{"compound": "Tl2U2O7", "space_group": "No. 12", "method": "r2SCAN shifted to the HSE06 gap", "refractive index at 589 nm for light polarized along b": 2.06, "refractive index at 589 nm in a direction 51° from the a axis": 2.22, "principal refractive index at 589 nm (axis inclined 29° to c)": 2.24}
{"compound": "ZnWN2", "space_group": "P63/mmc", "method": "r2SCAN shifted to the HSE06 gap", "ordinary refractive index at 589 nm": 3.88, "refractive index along the c axis at 589 nm": 3.09}
{"compound": "Cs5RbZnFeO5", "space_group": "No. 8", "method": "r2SCAN+U shifted to the HSE06 gap", "refractive index at 589 nm in a direction 24° from the a axis": 1.89, "refractive index at 589 nm for light polarized along b": 1.91, "principal refractive index at 589 nm (axis inclined 32° to c)": 1.94}
{"compound": "Ag2CmO4", "space_group": "No. 15", "method": "r2SCAN shifted to the HSE06 gap", "refractive index at 589 nm nearly normal to the bc plane": 2.94, "principal refractive index at 589 nm (axis inclined 8° to c)": 3.28, "refractive index at 589 nm for light polarized along b": 3.69}
{"compound": "Cs2SnS3", "space_group": "C2/m", "method": "r2SCAN+rVV10 shifted to the HSE06 gap", "refractive index at 589 nm for light polarized along b": 1.96, "refractive index at 589 nm in a direction 48° from the a axis": 2.08, "principal refractive index at 589 nm (axis inclined 13° to c)": 2.09}
{"compound": "C15H14N2OS2", "space_group": "No. 2", "method": "r2SCAN+rVV10 shifted to the HSE06 gap", "refractive index at 589 nm in a direction 43° from the a axis": 1.70, "principal refractive index at 589 nm (axis inclined 37° to c)": 1.93, "refractive index at 589 nm in a direction 48° from the a axis": 2.19}
{"compound": "thallium(I) uranate", "space_group": "No. 139", "method": "r2SCAN shifted to the HSE06 gap with spin–orbit coupling", "ordinary refractive index at 589 nm": 2.26, "refractive index along the c axis at 589 nm": 2.34}
{"compound": "BaIn2ZrCl8", "space_group": "No. 10", "method": "r2SCAN+rVV10 shifted to the HSE06 gap", "refractive index at 589 nm in a direction 27° from the a axis": 1.96, "refractive index at 589 nm for light polarized along b": 2.07, "principal refractive index at 589 nm (axis inclined 43° to c)": 2.29}
{"compound": "Li2Cr3NbO8", "space_group": "No. 186", "method": "r2SCAN+U shifted to the HSE06 gap", "ordinary refractive index at 589 nm": 2.20, "refractive index along the c axis at 589 nm": 2.18}
{"compound": "LiPb2InO6", "space_group": "No. 146", "method": "r2SCAN shifted to the HSE06 gap", "ordinary refractive index at 589 nm": 2.63, "refractive index along the c axis at 589 nm": 2.69}
{"compound": "BaGaO(BO3)", "space_group": "No. 56", "method": "r2SCAN shifted to the HSE06 gap", "refractive index n_a at 589 nm": 1.67, "refractive index at 589 nm for light polarized along b": 1.64, "refractive index along the c axis at 589 nm": 1.69}
{"compound": "Tl2NbBr4Cl2", "space_group": "No. 12", "method": "r2SCAN+rVV10 shifted to the HSE06 gap", "principal refractive index at 589 nm (axis inclined 7° to c)": 2.07, "refractive index at 589 nm in a direction 43° from the a axis": 2.30, "index of refraction at 589 nm along a principal axis tilted 41° from b": 2.33}
{"compound": "BaNbO2(AsO4)", "space_group": "P21/c", "method": "r2SCAN shifted to the HSE06 gap", "principal refractive index at 589 nm (axis inclined 24° to c)": 1.83, "refractive index at 589 nm in a direction 26° from the a axis": 1.89, "refractive index at 589 nm for light polarized along b": 1.92}
{"compound": "SiBPN4", "space_group": "No. 146", "method": "r2SCAN shifted to the HSE06 gap", "ordinary refractive index at 589 nm": 1.87, "refractive index along the c axis at 589 nm": 1.88}
{"compound": "vanadyl trifluoride", "space_group": "No. 29", "method": "r2SCAN+rVV10 shifted to the HSE06 gap", "refractive index n_a at 589 nm": 1.60, "refractive index at 589 nm for light polarized along b": 1.75, "refractive index along the c axis at 589 nm": 1.89}
{"compound": "Sr2MgBiSb", "space_group": "Cmc21", "method": "r2SCAN+rVV10 shifted to the HSE06 gap", "refractive index n_a at 589 nm": 4.29, "refractive index at 589 nm for light polarized along b": 3.95, "refractive index along the c axis at 589 nm": 3.80}